First-principles data

At the optB88-vdW level, Mg6AgIn intermetallic in No. 123 shows a D(E) averaged from about 0.4 eV below to about 0.4 eV above E_F of 0.407 states/eV per atom.

At the r²SCAN level, FeCo2Pd3 intermetallic in No. 8 shows a D(E) averaged from about 0.4 eV below to about 0.4 eV above E_F of 0.756 states/eV per atom, a DOS spin polarization near E_F of -67.75 % and a largest local spin magnetic moment μ_spin of 3.148 μB.

At the GGA-PBE level, W substituting for Nb (next to 6 C) in Nb4C3N in P-6m2 (8.33% W) shows a D(E) averaged from about 0.4 eV below to about 0.4 eV above E_F of 0.606 states/eV per atom.

According to DFT-LDA, Ge-site As (site 2 of 5) in SnGe (tin germanide) in No. 44 (10% As) has a D(E) averaged from about 0.4 eV below to about 0.4 eV above E_F of 0.198 states/eV per atom.

At the DFT-LDA level, CoGa3 intermetallic in No. 136 shows a D(E) averaged from about 0.4 eV below to about 0.4 eV above E_F of 0.364 states/eV per atom.

At the GGA-PBEsol level, Zn substituting for Cu (site 2 of 2) in Ni3Cu3Sn2 in Pmm2 (1 in 12) shows a D(E) averaged from about 0.4 eV below to about 0.4 eV above E_F of 0.527 states/eV per atom.

At the GGA-PBEsol level, Ta-site Mn in Hf3TaC4 (hafnium tantalum carbide) in No. 123 (1 in 4) shows a D(E) averaged from about 0.4 eV below to about 0.4 eV above E_F of 0.228 states/eV per atom, a DOS spin polarization near E_F of 1.08 %, a cell spin magnetic moment of 2.446 μB and a largest local spin magnetic moment μ_spin of 2.417 μB.

According to r²SCAN, Ni3O4 in Fd-3m has a D(E) averaged from about 0.4 eV below to about 0.4 eV above E_F of 0.657 states/eV per atom.

According to GGA-PBEsol, N-site O (next to 6 Nb) in TaNb3N4 (tantalum niobium nitride) in No. 187 (25% O) has a D(E) averaged from about 0.4 eV below to about 0.4 eV above E_F of 0.376 states/eV per atom.

At the GGA-PBEsol level, a neutral vacant Zn site (12-fold site) in Ir2Zn11 intermetallic in No. 217 (26-atom cell) (remark: doubtful) shows a D(E) averaged from about 0.4 eV below to about 0.4 eV above E_F of 0.400 states/eV per atom.

At the PW91 level, Al-site Sn in D019 yttrium trialuminide (1 in 18) shows a D(E) averaged from about 0.4 eV below to about 0.4 eV above E_F of 0.295 states/eV per atom.

According to GGA-PBEsol, BaCa4 intermetallic in No. 87 (remark: doubtful: the average over energy may be far from the value at the Fermi level itself, and can even change the other way) has a D(E) averaged from about 0.4 eV below to about 0.4 eV above E_F of 1.339 states/eV per atom.

At the DFT-LDA level, C-site N (next to 3 Si and 1 Sn) in GeSi3C3Sn in No. 156 (16.7% N) shows a D(E) averaged from about 0.4 eV below to about 0.4 eV above E_F of 0.189 states/eV per atom.

At the r²SCAN level, Se-site As in a sheet of ferrous selenide (FeSe) (25% As) (remark: doubtful) shows a D(E) averaged from about 0.4 eV below to about 0.4 eV above E_F of 0.881 states/eV per atom, a cell spin magnetic moment of 7.168 μB and a largest local spin magnetic moment μ_spin of 1.939 μB.

At the GGA-PBE level, Mo in Im-3m shows a D(E) averaged from about 0.4 eV below to about 0.4 eV above E_F of 0.655 states/eV per atom.

At the GGA-PBEsol level, a neutral vacant Al site (next to 4 Ag, 6 Al and 2 Cu) in AgCu2Al3 intermetallic in No. 10 (36-atom cell) shows a D(E) averaged from about 0.4 eV below to about 0.4 eV above E_F of 0.318 states/eV per atom.